First-principles data

Q: What does PBE0-D3(BJ)//ωB97X-D3(BJ) give for gaseous Al(CH2Ph)Cl2 (name: (benzyl)dichloroaluminium)?
A: The vertical ionization energy is 8.55 eV and the adiabatic ionization energy is 8.14 eV.

Q: What does PBE0-D3(BJ)//ωB97X-D3(BJ) give for gaseous BCl2(NEtMe) (name: dichloro(ethylmethylamino)borane)?
A: The vertical ionization energy is 9.25 eV.

Q: What does B2GP-PLYP-D3(BJ)//ωB97X-D3(BJ) give for gaseous PN (name: phosphorus mononitride) (remark: spin-contaminated)?
A: The vertical ionization energy is 12.06 eV.

Q: What does PBE0-D3(BJ)//ωB97X-D3(BJ) give for gaseous CH2I (name: iodomethyl radical) (remark: not checked against measurements)?
A: The vertical ionization energy is 8.50 eV, the vertical electron affinity is 0.35 eV, the adiabatic electron affinity is 0.97 eV and the anion vertical detachment energy is 1.79 eV.

Task: estimate the ωB97M-V//ωB97X-D3(BJ) result for gaseous SiH2Cl2 (name: dichlorosilane (DCS)).
Answer: vertical ionization energy 11.60 eV, adiabatic ionization energy 11.23 eV and adiabatic electron affinity 0.25 eV

Task: estimate the PBE0-D3(BJ)//ωB97X-D3(BJ) result for gaseous Ru(MeCp)H (name: hydrido(methylcyclopentadienyl)ruthenium) (remark: not checked against measurements).
Answer: vertical ionization energy 7.16 eV, adiabatic ionization energy 6.87 eV and vertical electron affinity 0.37 eV

Task: estimate the ωB97M-V//ωB97X-D3(BJ) result for gaseous IrF2Cl (name: chlorodifluoroiridium) (remark: not checked against measurements).
Answer: vertical ionization energy 10.62 eV and vertical electron affinity 2.83 eV

Q: What does PBE0-D3(BJ)//ωB97X-D3(BJ) give for gaseous Ru(acac)2(CO) (name: bis(acetylacetonato)(carbonyl)ruthenium) (remark: not checked against measurements)?
A: The vertical ionization energy is 7.08 eV, the adiabatic ionization energy is 6.78 eV, the adiabatic electron affinity is 1.04 eV and the anion vertical detachment energy is 1.98 eV.

Task: estimate the r2SCAN-D4//ωB97X-D3(BJ) result for gaseous InH3(PH3) (name: trihydrido(phosphine)indium) (remark: not checked against measurements).
Answer: vertical ionization energy 9.50 eV, adiabatic ionization energy (the cation is in loosely held pieces) 7.30 eV, adiabatic electron affinity (the anion is in loosely held pieces) 0.36 eV and anion vertical detachment energy (the anion is in loosely held pieces) 1.43 eV

Task: estimate the r2SCAN-D4//ωB97X-D3(BJ) result for gaseous Hf(OiPr)4 (name: tetraisopropoxohafnium) (remark: not checked against measurements).
Answer: vertical ionization energy 8.21 eV and adiabatic ionization energy 8.30 eV

Q: What does r2SCAN-D4//ωB97X-D3(BJ) give for gaseous TaCl4(OtBu) (name: (tert-butoxo)tetrachlorotantalum) (remark: not checked against measurements)?
A: The vertical ionization energy is 9.77 eV, the adiabatic ionization energy is 9.32 eV, the vertical electron affinity is 1.51 eV, the adiabatic electron affinity is 1.79 eV and the anion vertical detachment energy is 2.09 eV.

Task: estimate the CCSD(T)//ωB97X-D3(BJ) result for gaseous SiH2(OMe)2 (name: dimethoxysilane) (remark: not checked against measurements).
Answer: vertical ionization energy 10.87 eV and adiabatic ionization energy 10.11 eV

Q: What does B2GP-PLYP-D3(BJ)//ωB97X-D3(BJ) give for gaseous ScCl2I (name: dichloroiodoscandium) (remark: not checked against measurements)?
A: The vertical ionization energy is 9.99 eV, the adiabatic ionization energy is 9.69 eV and the adiabatic electron affinity is 1.92 eV.

Task: estimate the r2SCAN-D4//ωB97X-D3(BJ) result for gaseous TiCl3(OPh) (name: trichloro(phenoxo)titanium) (remark: not checked against measurements).
Answer: vertical ionization energy 8.86 eV, adiabatic ionization energy 8.44 eV, vertical electron affinity 1.47 eV, adiabatic electron affinity 2.10 eV and anion vertical detachment energy 2.49 eV

Task: estimate the B2GP-PLYP-D3(BJ)//ωB97X-D3(BJ) result for gaseous PH(NMe2) (name: (dimethylamido)hydridophosphorus) (remark: not checked against measurements).
Answer: vertical ionization energy 6.75 eV, adiabatic ionization energy 6.64 eV, vertical electron affinity 0.04 eV, adiabatic electron affinity 0.64 eV and anion vertical detachment energy 1.06 eV

Task: estimate the B2GP-PLYP-D3(BJ)//ωB97X-D3(BJ) result for gaseous GeH(NH2)2 (name: diamidohydridogermanium) (remark: not checked against measurements).
Answer: vertical ionization energy 7.31 eV, adiabatic ionization energy 6.21 eV, vertical electron affinity 0.52 eV, adiabatic electron affinity 1.37 eV and anion vertical detachment energy 2.29 eV

Task: estimate the ωB97M-V//ωB97X-D3(BJ) result for gaseous TeEt2 (name: diethyltellurium) (remark: not checked against measurements).
Answer: vertical ionization energy 7.64 eV and adiabatic ionization energy 7.60 eV

Q: What does ωB97M-V//ωB97X-D3(BJ) give for gaseous As(OEt)2 (name: diethoxoarsenic) (remark: not checked against measurements)?
A: The vertical ionization energy is 7.61 eV, the adiabatic ionization energy is 6.73 eV, the vertical electron affinity is 0.63 eV, the adiabatic electron affinity is 0.99 eV and the anion vertical detachment energy is 1.24 eV.

Task: estimate the B2GP-PLYP-D3(BJ)//ωB97X-D3(BJ) result for gaseous GaCl2(NEtMe) (name: dichloro(ethylmethylamido)gallium).
Answer: vertical ionization energy 8.73 eV

Task: estimate the PBE0-D3(BJ)//ωB97X-D3(BJ) result for gaseous HfFCl (name: chlorofluorohafnium) (remark: not checked against measurements).
Answer: vertical ionization energy 7.93 eV, adiabatic ionization energy 7.45 eV, vertical electron affinity 1.03 eV, adiabatic electron affinity 1.13 eV and anion vertical detachment energy 1.34 eV

Q: What does PBE0-D3(BJ)//ωB97X-D3(BJ) give for gaseous GeN (name: germanium mononitride) (remark: not checked against measurements)?
A: The vertical ionization energy is 9.58 eV, the adiabatic ionization energy is 9.21 eV, the vertical electron affinity is 2.56 eV, the adiabatic electron affinity is 2.62 eV and the anion vertical detachment energy is 2.65 eV.

Q: What does ωB97M-V//ωB97X-D3(BJ) give for gaseous RuFCl (name: chlorofluororuthenium) (remark: not checked against measurements)?
A: The vertical ionization energy is 10.58 eV, the adiabatic ionization energy is 10.10 eV, the vertical electron affinity is 2.26 eV, the adiabatic electron affinity is 2.36 eV and the anion vertical detachment energy is 2.44 eV.

Q: What does ωB97M-V//ωB97X-D3(BJ) give for gaseous Ru(chd)(CO) (name: carbonyl(1,3-cyclohexadiene)ruthenium) (remark: not checked against measurements)?
A: The vertical ionization energy is 7.34 eV, the adiabatic ionization energy is 6.58 eV, the vertical electron affinity is 0.46 eV, the adiabatic electron affinity is 0.72 eV and the anion vertical detachment energy is 0.86 eV.

Q: What does r2SCAN-D4//ωB97X-D3(BJ) give for gaseous SnMe3(acac) (name: (acetylacetonato)trimethyltin) (remark: not checked against measurements)?
A: The vertical ionization energy is 8.01 eV, the adiabatic ionization energy is 7.23 eV, the adiabatic electron affinity is 0.38 eV and the anion vertical detachment energy is 0.70 eV.

Q: What does r2SCAN-D4//ωB97X-D3(BJ) give for gaseous ICl (name: iodine monochloride) (remark: not checked against measurements)?
A: The vertical ionization energy is 9.85 eV, the adiabatic ionization energy is 9.85 eV, the vertical electron affinity is 1.42 eV, the adiabatic electron affinity is 2.67 eV and the anion vertical detachment energy is 3.54 eV.

Q: What does PBE0-D3(BJ)//ωB97X-D3(BJ) give for gaseous Ta(NH2)3 (name: triamidotantalum) (remark: not checked against measurements)?
A: The vertical ionization energy is 5.72 eV and the adiabatic ionization energy is 5.44 eV.

Task: estimate the ωB97M-V//ωB97X-D3(BJ) result for gaseous AlMeCl (name: chloro(methyl)aluminium) (remark: not checked against measurements).
Answer: vertical ionization energy 7.71 eV, vertical electron affinity 1.18 eV, adiabatic electron affinity 1.59 eV and anion vertical detachment energy 1.90 eV

Q: What does CCSD(T)//ωB97X-D3(BJ) give for gaseous CF3CN (name: trifluoroacetonitrile)?
A: The vertical ionization energy is 14.34 eV, the adiabatic ionization energy is 13.78 eV and the adiabatic electron affinity is 0.01 eV.

Q: What does PBE0-D3(BJ)//ωB97X-D3(BJ) give for gaseous SnF3(NH2) (name: amidotrifluorotin) (remark: not checked against measurements)?
A: The vertical ionization energy is 11.41 eV, the adiabatic ionization energy is 10.37 eV, the vertical electron affinity is 0.77 eV, the adiabatic electron affinity is 1.77 eV and the anion vertical detachment energy is 3.28 eV.

Q: What does ωB97M-V//ωB97X-D3(BJ) give for gaseous In(vinyl) (name: vinylindium) (remark: not checked against measurements)?
A: The vertical ionization energy is 7.73 eV, the adiabatic ionization energy is 7.51 eV, the vertical electron affinity is 0.11 eV, the adiabatic electron affinity is 0.21 eV and the anion vertical detachment energy is 0.21 eV.

Task: estimate the r2SCAN-D4//ωB97X-D3(BJ) result for gaseous Ta(OMe) (name: methoxotantalum) (remark: not checked against measurements).
Answer: vertical ionization energy 6.29 eV, vertical electron affinity 0.42 eV, adiabatic electron affinity 0.54 eV and anion vertical detachment energy 0.58 eV

Q: What does CCSD(T)//ωB97X-D3(BJ) give for gaseous InBr3 (name: indium tribromide) (remark: not checked against measurements)?
A: The vertical ionization energy is 10.89 eV, the adiabatic ionization energy is 10.27 eV, the vertical electron affinity is 1.23 eV, the adiabatic electron affinity is 2.42 eV and the anion vertical detachment energy is 3.34 eV.